When the (21-30) surface of ThSi2 [P6/mmm] is calculated with r²SCAN, the work function Φ is 3.89 eV.
We ran r²SCAN+rVV10 on monoclinic Cu1 F4 N1 O1 [No. 12] and found that its formation energy is -1.22 eV/atom.